Computed values

When the reaction Si2Cl6* → 2 SiCl3* on Si-terminated C54-TiSi2(111) is calculated with optB88-vdW//rev-vdW-DF2 (remark: not checked against measurements), the ΔE_rxn (species adsorbed separately) is -1.13 eV.
We ran optB88-vdW//rev-vdW-DF2 on the reaction Pt(MeCp)(CH2)(CH3)2* → Pt(MeCp)(CH3)2* + CH2* on Pt(111) (remark: this method puts whole depositions too far uphill) and found that its ΔE_rxn (species adsorbed separately) is -0.44 eV.
We ran RPBE//rev-vdW-DF2 on the elementary step C2H4_ad → 2 CH2_ad on Si-terminated Mo5Si3(110) (remark: not checked against measurements) and found that its ΔE_rxn (species adsorbed separately) is 0.33 eV.
When the reaction SiH2Cl2* → SiHCl2* + H* on W(110) is calculated with RPBE//rev-vdW-DF2 (remark: not checked against measurements), the ΔE_rxn (species adsorbed separately) is -0.24 eV.
We ran rev-vdW-DF2 on the reaction MoCp(NO)* → Mo(Cp)* + NO* on Mo(110) (remark: this method puts whole depositions too far uphill) and found that its ΔE_rxn (species adsorbed separately) is 0.16 eV.
We ran PBE0-D3(BJ) on r2SCAN+rVV10 geometries on the reaction Si-C + HCl → Si-Cl + H-C of one molecule with one Si-C bond in Si36N22C28H54 model of a-SiCN:H at 39 at% H (attack at the Si of one SiN1C3 unit, 1.87 Å bond taken as typical, leaving C attached to 2 H and 2 Si at 105°, 113° and 117° to this bond) (remark: the same calculation in r2SCAN+rVV10 missed its lab check on reaction energies; the glass is a bond-switching model) and found that its net reaction energy E_rxn (reference: molecule in vacuum and empty glass matrix, negative values favorable) is -0.15 eV.
When the reaction CH3OH* → CH2OH* + H* on Ru(10-15) is calculated with r2SCAN+rVV10//rev-vdW-DF2 (remark: not checked against measurements), the ΔE_rxn (species adsorbed separately) is -0.52 eV.
When the reaction SiMe2(C2H4CF3)(NMe2) → C7H15F3NSi* + H* (by C-H scission; SiMe2(C2H4CF3)(NMe2) = (dimethylamino)dimethyl(3,3,3-trifluoropropyl)silane) on bare Cu(111) surface (slab cell with a surface area of 0.88 nm²) is calculated with r2SCAN+rVV10 (remark: not checked against measurements), the E(adsorbed products) − E(separated reactants) is -0.41 eV.
When CNH2(a) → NH2(a) + C(a), Al3Ta(110), Al termination is calculated with rev-vdW-DF2 (remark: not checked against measurements), the ΔE_rxn (species adsorbed separately) is -0.66 eV.
When CCN(ads) → C2(ads) + N(ads) on NiAl(110) with mixed Al/Ni termination is calculated with rev-vdW-DF2 (remark: not checked against measurements), the ΔE_rxn (species adsorbed separately) is -0.27 eV.
We ran RPBE//r2SCAN+rVV10 on the reaction Ga(CH3)2* → GaCH3* + CH3* (decomposition of an adsorbed fragment; the group's CH3 moves to a surface Si atom that is three or more bonds from its site, and its Ga atom bonds to a surface Si atom that is two bonds from its site) at the two atoms of one dimer (Si-Ga(CH3)2 and Si-CH3) on otherwise clean Si(001)-2×1 (2.36 nm² cell) (remark: not checked against measurements; a state with two lone dangling bonds may have a lower, spin-polarized form) and found that its energy of reaction is -0.81 eV.
When Mo(CO)5(ads) → Mo(CO)4(ads) + CO(ads) on Mo3Si(110) with Si termination is calculated with optB88-vdW//rev-vdW-DF2 (remark: this method puts whole depositions too far uphill; a bond is so stretched that an adsorbate may be little more than its pieces), the ΔE_rxn (species adsorbed separately) is -0.97 eV.
When the reaction Si-Si + HF → Si-F + H-Si of one molecule with one Si-Si bond in SiOₓ glass (x = 1.75, simulated as Si40O70) (mean value for 3 representative bonds) is calculated with r2SCAN on r2SCAN+rVV10 geometries (remark: the same calculation in r2SCAN+rVV10 missed its lab check on reaction energies; the glass is a bond-switching model; many such bonds gave no path), the net reaction energy E_rxn (reference: molecule in vacuum and empty glass matrix, negative values favorable) is -0.81 eV.
We ran optB88-vdW//rev-vdW-DF2 on the reaction Co(tmeda)* → Co(CH3N(CH3)CH2CHN(CH3)CH3)* + H* on Co(0001) (tmeda: tetramethylethylenediamine) (remark: this method puts whole depositions too far uphill) and found that its ΔE_rxn (species adsorbed separately) is 0.50 eV.
When the reaction O-H* + (O)2Hf(NEtMe)2* → (O)3Hf(NEtMe)* + HNEtMe (later ligand exchange; following O-H* + Hf(NEtMe)4 → O-Hf(NEtMe)3* + HNEtMe and then O-H* + O-Hf(NEtMe)3* → (O)2Hf(NEtMe)2* + HNEtMe; the grafted Hf is bonded to two O of the surface) on amorphous SiO2 with 4.1 OH per nm² (1.45 nm² cell) is calculated with r2SCAN+rVV10 (remark: not checked against measurements; one patch of a glass that a learned potential made), the ΔEr at the best site identified, products at infinite separation is 0.13 eV.
When the reaction Ir(MeCp)(cod)* → Ir(cyclo[CCH2CH2CHCHCH2CH2CH])(MeCp)* + H* on Ir(111) (cod: 1,5-cyclooctadiene) is calculated with rev-vdW-DF2 (remark: this method puts whole depositions too far uphill), the ΔE_rxn (species adsorbed separately) is -2.64 eV.
When the step in which surface-bound Al(CH3CH(CH2)CH3)2 and IrF6 react to leave Al(CH3CH(CH2)CH3)2F and IrF5 bound to the (110) face of IrAl terminated by aluminum and iridium is calculated with r2SCAN+rVV10//rev-vdW-DF2 (remark: this method puts whole depositions too far uphill; the surface itself rearranges; a bond is so stretched that an adsorbate may be little more than its pieces), the ΔE_rxn (species adsorbed separately) is -2.88 eV.
When the conversion of adsorbed AlH(CH3)2I and adsorbed ScI2 into adsorbed Al(CH3)2I and adsorbed ScHI2 on Al/Sc-terminated Al3Sc(111) is calculated with RPBE//rev-vdW-DF2 (remark: this method puts whole depositions too far uphill), the ΔE_rxn (species adsorbed separately) is -0.14 eV.
When conversion of the ring species cyclo[CCHCHCHCHCH]* to cyclo[CCCHCHCHCH]* with release of H* onto Rh(211) is calculated with rev-vdW-DF2 (remark: not checked against measurements), the ΔE_rxn (species adsorbed separately) is 0.13 eV.
We ran rev-vdW-DF2//r2SCAN+rVV10 on the reaction O-H* + Hf(MeCp)2Me(OMe) → O-Hf(MeCp)2Me* + MeOH (Hf(MeCp)2Me(OMe) = methoxo(methyl)bis(methylcyclopentadienyl)hafnium) on Cu2O(100) with 5.6 bridging OH per nm² (a model of copper's native oxide) (1.43 nm² cell) (remark: not checked against measurements) and found that its E(adsorbed products) − E(separated reactants) is -0.49 eV, its overall reaction energy, separated reactants to separated products is -0.21 eV and its desorption energy E_des of the gas-phase product is 0.28 eV.
When NH3(ads) → NH2(ads) + H(ads) on CoSi2(110) with mixed Co/Si termination is calculated with rev-vdW-DF2 (remark: not checked against measurements), the ΔE_rxn (species adsorbed separately) is -0.27 eV.
When CH2C(ads) → CH2(ads) + C(ads) on mixed-terminated (Ni/Si) NiSi(111) is calculated with RPBE//rev-vdW-DF2 (remark: not checked against measurements; the surface itself rearranges), the ΔE_rxn (species adsorbed separately) is 0.40 eV.
We ran RPBE//rev-vdW-DF2 on the reaction SiCl* + H* → HCl* + Si* on Si-terminated PtSi(011) (axes b < a < c) (remark: not checked against measurements) and found that its ΔE_rxn (species adsorbed separately) is 1.59 eV.
We ran HSE06-D3(BJ)//r2SCAN+rVV10 on the etch step (*Si)GeCl3 → *SiCl + GeCl2(g) (GeCl2 leaving; once the site has reacted with 2 Cl2) on Si0.5Ge0.5(100)-(2×1) with one Cl per dimer atom (reactant-state bonds at one Ge centre: r(Ge–Cl) = 2.17/2.17/2.17 Å, r(Ge–Si) = 2.52 Å, cell area = 1.22 nm²) (remark: not checked against measurements; includes the strain of a crowded layer; one random arrangement of the alloy) and found that its ΔEr to the separated products at the best site found is -0.12 eV and its surface reaction energy before product desorption is -0.55 eV.